## OsBr5Cl in P-1
r²SCAN+rVV10 results
closest Os–Cl contact distance: 2.28 Å
closest Os–Br contact distance: 2.44 Å
nearest-neighbour spacing d(Br–Br): 2.58 Å